Simulation summary

formula  space group  method  result
ZrWRh6  P4/mmm  DFT-r2SCAN  wavelength of the reflectance dip 480 nm; dip reflectivity R_dip 62 %
Ba2V3HP6O22  P-1  r2SCAN+U  elastic modulus c24 9.2 GPa; elastic modulus c25 -20.4 GPa; elastic modulus c26 0.8 GPa; elastic modulus c34 -6.0 GPa; elastic modulus c35 -9.1 GPa; elastic modulus c36 -9.1 GPa
Cs2CuMnSe4  Fddd  r2SCAN+rVV10  5p orbital population per Cs atom (occupied states) 6.0; normalized first moment of the occupied Cs 5p projected density of states about EF -8.57 eV; 3d orbital population per Cu atom (occupied states) 9.6; normalized first moment of the occupied Cu 3d projected density of states about EF -2.74 eV; 3d orbital population per Mn atom (occupied states) 5.5; normalized first moment of the occupied Mn 3d projected density of states about EF -3.17 eV
Y2FeCoAl4  Amm2  DFT-r2SCAN  net magnetic moment μ 0.00 μB/atom
CmVS3  Pnma  DFT-r2SCAN  Cm 6d orbital occupancy per atom 1.9; Cm 5f orbital occupancy per atom 7.1; mean energy of filled Cm 5f states referenced to the top of the valence band -3.28 eV; 3d orbital population per V atom (occupied states) 3.7; VBM-referenced center of mass of the occupied V 3d partial DOS -2.13 eV; 3p orbital population per S atom (occupied states) 4.6
Cs2MnSe2  Ibam  r2SCAN+rVV10 shifted to the HSE06 gap  refractive index na at 589 nm 2.12; b-axis refractive index at 589 nm 2.11; nc(589 nm) 2.25
La2SeS2  Cmc2_1  r2SCAN+rVV10  energy separation between the two highest valence bands 0.50 eV
Cs2LiCr(CN)6  Fm-3m  DFT-r2SCAN  electric field gradient (EFG) Vzz at cesium nuclei 0.00 ×10²¹ V/m²; electric field gradient (EFG) Vzz at lithium nuclei 0.00 ×10²¹ V/m²; electric field gradient (EFG) Vzz at chromium nuclei 0.006 ×10²¹ V/m²; asymmetry parameter η of the Cr EFG tensor 0.00; unsigned quadrupole coupling constant (QCC) of Cr 0.022 MHz; max. NQR freq. (Cr) 0.011 MHz
RbTlS5  Cm  r2SCAN+rVV10  electron eff. mass (8° off the (100) normal) 0.50 mₑ; effective mass of electrons at an angle of 8° to the crystallographic c axis 2.2 mₑ; me*[010] 5.0 mₑ
RbNpS2  P6_3/mmc  r2SCAN+rVV10 shifted to the HSE06 gap  RI (long-wavelength limit) 2.45; clamped-ion dielectric permittivity ε(∞) 5.98; optical anisotropy Δn in the long-wavelength limit 0.601; birefringence (λ = 589 nm) 0.302; optical absorption edge at 1 μm⁻¹ (direct transitions only) 1.40 eV; calculated absorption threshold measured from the band-gap energy 0.03 eV
K2CaH3F  Immm  DFT-r2SCAN  energy separation between the two highest valence bands 0.35 eV
LaCoCuAl5  Imm2  DFT-r2SCAN  interband part of Im ε(ω) at a photon energy of 0.5 eV 43; interband part of Im ε(ω) at a photon energy of 0.75 eV 41; interband part of Im ε(ω) at a photon energy of 1 eV 27; interband part of Im ε(ω) at a photon energy of 1.25 eV 22; interband part of Im ε(ω) at a photon energy of 1.5 eV 22; interband part of Im ε(ω) at a photon energy of 2 eV 24
Mg5MnI12  C2/m  r2SCAN+U+rVV10  atomic volume 34.3 Å³ per atom
KTiCl3  P1  r2SCAN+U+rVV10  atomic volume 25.9 Å³ per atom
Fe3Ni2Rh3  Immm  DFT-r2SCAN  E_f -0.15 eV per atom
NbNiPd  Pmmn  DFT-r2SCAN  bare plasma frequency ωpl 5.26 eV; root-mean-square Fermi velocity 4.96 ×10⁵ m/s; ρ0λ product 9.33 ×10⁻¹⁶ Ω m²; plasma frequency along the direction where it is lowest 3.47 eV; largest principal plasma frequency 6.28 eV; ρ × λ (best axis) 6.46 ×10⁻¹⁶ Ω m²